DFT results

Task: estimate the r2SCAN meta-GGA result for RuIrLa4Ca4 (I4/mmm).
Answer: density of states within about 0.2 eV of the Fermi energy 0.809 states/eV per atom

Q: What does PBEsol+SOC give for BiZn4CsAs2 (P4/mmm)?
A: The density of states within about 0.2 eV of the Fermi energy is 0.119 states/eV per atom.

Q: What does r2SCAN meta-GGA give for SnNi2Ba2SbGe4 (Amm2)?
A: The density of states within about 0.2 eV of the Fermi energy is 0.356 states/eV per atom.

Q: What does r2SCAN meta-GGA give for PdAg3 (Pm-3m) (remark: doubtful)?
A: The density of states within about 0.2 eV of the Fermi energy is 0.247 states/eV per atom.

Q: What does LAK give for ordered AgAl0.5In0.5 (R3m)?
A: The density of states within about 0.2 eV of the Fermi energy is 0.282 states/eV per atom and the mean Fermi velocity ⟨vF⟩ is 12.17 10⁵ m/s.

Task: estimate the DFT-LDA result for Rh3Pt (Pmm2) (at the lattice parameters of PtAu3).
Answer: density of states within about 0.2 eV of the Fermi energy 2.267 states/eV per atom and mean Fermi velocity ⟨vF⟩ 2.630 10⁵ m/s

Task: estimate the PBEsol+SOC result for BaRhCoAs2 (I-4m2).
Answer: density of states within about 0.2 eV of the Fermi energy 0.853 states/eV per atom

Q: What does HSE03 give for Pd3TiSc2 (Cmmm)?
A: The density of states within about 0.2 eV of the Fermi energy is 0.600 states/eV per atom.

Task: estimate the r2SCAN meta-GGA result for Ni4PdCr (F-43m) (at the lattice parameters of WPdNi4).
Answer: density of states within about 0.2 eV of the Fermi energy 1.731 states/eV per atom, spin polarisation near the Fermi level 0.95 % and maximum site-projected spin moment 3.347 μB

Task: estimate the r2SCAN meta-GGA result for TiW2 (P-3m1).
Answer: density of states within about 0.2 eV of the Fermi energy 0.999 states/eV per atom, mean Fermi velocity ⟨vF⟩ 3.705 10⁵ m/s, directionally averaged bare plasma frequency 5.833 eV, in-plane Drude plasma frequency 5.906 eV, Drude ħω_p (c-axis component) 5.686 eV and orientation-averaged ρλ product 7.084 10⁻¹⁶ Ω m²

Task: estimate the optB88-vdW result for TiN (R3m).
Answer: density of states within about 0.2 eV of the Fermi energy 0.224 states/eV per atom and mean Fermi velocity ⟨vF⟩ 2.563 10⁵ m/s

Q: What does DFT (PBEsol) give for Pt2Si (P4/nmm) (remark: doubtful: the average over energy may be far from the value at the Fermi level itself, and can even change the other way)?
A: The density of states within about 0.2 eV of the Fermi energy is 0.225 states/eV per atom.

Q: What does HSE06 hybrid DFT give for Ga2NSb (Pmc21)?
A: The density of states within about 0.2 eV of the Fermi energy is 0.127 states/eV per atom.

Task: estimate the DFT-LDA result for ordered ZrW0.5Mo0.5 (P4mm).
Answer: density of states within about 0.2 eV of the Fermi energy 0.932 states/eV per atom

Q: What does HSE06 hybrid DFT give for In2PdLaSi (Imm2)?
A: The density of states within about 0.2 eV of the Fermi energy is 0.197 states/eV per atom.

Task: estimate the rev-vdW-DF2 result for Sr2Rh3Sn (R-3m).
Answer: density of states within about 0.2 eV of the Fermi energy 0.592 states/eV per atom